First-principles data

crystal, space group, system, functional, remark, result, experiment
wolframite-type manganese molybdate, -, -, DFT-PBE, not the ground state, "length of lattice vector a 4.763 Å; b-axis lattice constant 5.800 Å; c 4.975 Å; mass per unit volume 5.192 g/cc; mean nearest-neighbour (NN) spacing 1.884 Å; ∠(a, c) of the conventional cell 90.72 °", "MnMoO4 (monoclinic, C2/m): density = 4.05 g/cm³ (298 K)"
TaTiCN, "P4/mmm, #123", "Zr replacing Ti, 1-in-8 replacement", DFT-PBE, -, length of lattice vector a 3.109 Å; c 4.398 Å; average distance from the dopant site to its 6 nearest neighbors 2.253 Å; relative variation of the volume per atom 1.551 %, -
MgCu2 Laves phase, -, "Ni replacing Cu, 1-in-16 replacement", DFT-PBE, -, length of lattice vector a 7.036 Å; average distance from the dopant site to its 6 nearest neighbors 2.479 Å; relative variation of the volume per atom -0.495 %, -
chalcopyrite BeSiAs2, I-42d, "Se substituting for As, 1 in 16", DFT-r2SCAN, -, length of lattice vector a 5.355 Å; c 10.59 Å; average distance from the dopant site to its 4 nearest neighbors 2.385 Å; relative variation of the volume per atom -0.011 %, -
trirutile iron tellurate, -, "P replacing O (site 2 of 2), dopant: P, 8.33%", DFT-PBEsol, -, length of lattice vector a 4.652 Å; c 9.177 Å; average distance from the dopant site to its 3 nearest neighbors 2.169 Å; relative variation of the volume per atom 12.02 %, -
cobalt (Co), -, "(0001)-oriented slab, slab thickness of about 14 Å", DFT-PBE, -, length of lattice vector a 2.493 Å; mean nearest-neighbour (NN) spacing 2.444 Å; vertical distance between the top and bottom atoms 12.00 Å, -
SnSi2Ge3, "I-4m2, #119", "C replacing Ge (next to 2 Si and 2 Sn), +1% biaxial strain in the (001) plane, 1/15 doping", DFT-PBEsol, -, length of lattice vector a 4.085 Å; c 16.63 Å; average distance from the dopant site to its 4 nearest neighbors 2.126 Å; relative variation of the volume per atom -2.796 %, -
In3GaN4, P3m1, "C substituting for N (site 2 of 4), 1 in 16", DFT-PBEsol, -, length of lattice vector a 3.446 Å; c 11.31 Å; average distance from the dopant site to its 4 nearest neighbors 2.091 Å; relative variation of the volume per atom 0.467 %, -
ordered In0.5Al0.5N, "P3m1, #156", "Fe replacing Al, +1.6% biaxial strain in the (0001) plane (indexed on the ordered cell), 1 in 9", DFT-PBEsol, -, length of lattice vector a 3.360 Å; c 5.400 Å; average distance from the dopant site to its 4 nearest neighbors 2.030 Å; relative variation of the volume per atom 0.059 %, -
magnesium metagermanate ilmenite, -, -, DFT-PBEsol, -, length of lattice vector a 4.962 Å; c 13.76 Å; mass per unit volume 4.923 g/cc; mean nearest-neighbour (NN) spacing 1.902 Å; average distance from Ge to its 6 nearest neighbors 1.916 Å, "a = 4.94, c = 13.76 Å (hexagonal, single crystal), density = 4.97 g/cm³ (ilmenite)"
AgCrZrSe4, "P2/m, #10", "Co replacing Cr, 1-in-4 replacement", DFT-PBE, -, length of lattice vector a 6.380 Å; b-axis lattice constant 3.741 Å; c 6.876 Å; average distance from the dopant site to its 6 nearest neighbors 2.490 Å; relative variation of the volume per atom -0.577 %, -
ordered ScIn0.5Al0.5O3, "R3, #146", "Ge replacing Al, 1-in-4 replacement", DFT (LDA), -, length of lattice vector a 5.197 Å; c 13.81 Å; average distance from the dopant site to its 6 nearest neighbors 1.924 Å; relative variation of the volume per atom 1.080 %, -